Computed values

PtAu in R-3m, (10-10) surface, 6.5 Å film / DFT-PBEsol / N(E) within ~0.2 eV of EF: 0.912 states/eV per atom
(11-20) InAlAsSb surface in P3m1, 13.0 Å film / DFT (r2SCAN) / electron affinity χ: 4.03 eV
Ga4Al2N3P3 in P3m1, C(N) defect (site 1 of 3), 16.7% C / DFT-PBE / computed energy of the lowest unoccupied state relative to the highest occupied state: 0.000 eV
SrSiO3 (strontium metasilicate) in Pm-3m / HSE06@PBE / computed widest band gap in the vicinity of the Fermi level: 4.754 eV / computed energy of the lowest unoccupied state relative to the highest occupied state: 4.754 eV
CrTaO4 in Cmmm, (010) surface, 13.1 Å film / DFT-PBEsol / γ_surf: 0.68 J/m²
ordered Zr0.25Ti0.75Si in Pm, Al(Si) defect (site 1 of 4), 12.5% Al / DFT-PBEsol / N(E) within ~0.4 eV of EF: 0.432 states/eV per atom
HfZr2Nb3N6 in Pm, neutral Hf-on-Nb antisite (site 1 of 3), 24-atom cell / DFT-PBEsol / average outward displacement of the defect's nearest neighbors: 0.020 Å / largest host-atom relaxation distance: 0.022 Å
ZrNbO4 in P-4m2, V(Zr)^0 defect, 24-atom cell, from the pure elements / DFT-PBE (remark: doubtful: it includes the strain energy of another functional's geometry) / defect formation enthalpy ΔHf: 4.62 eV